Calculated properties

HfRhNi$_4$ intermetallic (F$\bar{4}$3m), substitutional platinum on the rhodium site (Pt$_{\mathrm{Rh}}$), 1 out of 4 by r2SCAN => D(E) averaged from about 0.4 eV below to about 0.4 eV above E$_F$ 1.157 states/eV per atom
Nb$_6$WIr intermetallic (Amm2), substitutional tin on the niobium site (Sn$_{\mathrm{Nb}}$) (site 2 of 4), 4.17% Sn doping by PBEsol => D(E) averaged from about 0.4 eV below to about 0.4 eV above E$_F$ 0.675 states/eV per atom
barium lanthanum antimonide (BaLaSb) (I4/mmm), neutral interstitial nitrogen atom (N$_{\mathrm{i}}$), 30 atoms/cell by rVV10 => D(E) averaged from about 0.4 eV below to about 0.4 eV above E$_F$ 1.086 states/eV per atom
ScZr$_9$In$_2$ intermetallic (P4/mmm), substitutional cadmium on the indium site (Cd$_{\mathrm{In}}$), 1 out of 8 by r²SCAN+SOC => D(E) averaged from about 0.4 eV below to about 0.4 eV above E$_F$ 1.036 states/eV per atom
indium selenide (In$_2$Se) (P6$_3$/mmc), substitutional cadmium on the indium site (Cd$_{\mathrm{In}}$), 1 out of 16 by PBEsol => D(E) averaged from about 0.4 eV below to about 0.4 eV above E$_F$ 0.316 states/eV per atom
Nb$_3$V$_8$Al intermetallic (P3m1) by HSE12s => D(E) averaged from about 0.4 eV below to about 0.4 eV above E$_F$ 0.870 states/eV per atom
HfTa2C2 (Immm) by PBEsol => D(E) averaged from about 0.4 eV below to about 0.4 eV above E$_F$ 0.316 states/eV per atom
SrCa$_2$Cr$_3$Ni$_3$P$_6$ (F222) by r2SCAN => D(E) averaged from about 0.4 eV below to about 0.4 eV above E$_F$ 0.599 states/eV per atom, ΔH$_{mix}$ relative to SrCrNiP$_2$ (I$\bar{4}$m2) and CaCrNiP$_2$ (I$\bar{4}$m2) 7.404 meV/atom
TaW$_3$Mo$_4$ intermetallic (Pmmm), neutral tungsten monovacancy (V$_{\mathrm{W}}$) (site 1 of 2), 32 atoms/cell by r2SCAN => D(E) averaged from about 0.4 eV below to about 0.4 eV above E$_F$ 0.553 states/eV per atom
Sr2IrPt3Ge4 (C222) by r2SCAN => D(E) averaged from about 0.4 eV below to about 0.4 eV above E$_F$ 0.425 states/eV per atom
orthorhombic PtSi by r²SCAN+SOC => D(E) averaged from about 0.4 eV below to about 0.4 eV above E$_F$ 0.244 states/eV per atom
ordered Hf$_{0.5}$Zr$_{1.5}$N (Amm2), substitutional oxygen on the nitrogen site (O$_{\mathrm{N}}$) (next to 1 Hf and 5 Zr), 1 out of 8 by r2SCAN => D(E) averaged from about 0.4 eV below to about 0.4 eV above E$_F$ 0.432 states/eV per atom
InCuGa2O4 (P-1), Br substituting for O (site 2 of 4), 1 in 16 by BEEF-vdW => D(E) averaged from about 0.4 eV below to about 0.4 eV above E$_F$ 0.113 states/eV per atom
sodium palladium nickel oxide (Na$_2$PdNiO$_4$) (P2/m) by HSE06 => D(E) averaged from about 0.4 eV below to about 0.4 eV above E$_F$ 0.000 states/eV per atom, highest spin moment of any atom 1.729 μ_B
palladium nickel indium antimonide (PdNi$_2$InSb) (P3m1) by r²SCAN+rVV10 => D(E) averaged from about 0.4 eV below to about 0.4 eV above E$_F$ 0.494 states/eV per atom
Au2AgAl (P4/mmm), neutral Ag-on-Au antisite, 32-atom cell by HSEsol => D(E) averaged from about 0.4 eV below to about 0.4 eV above E$_F$ 0.249 states/eV per atom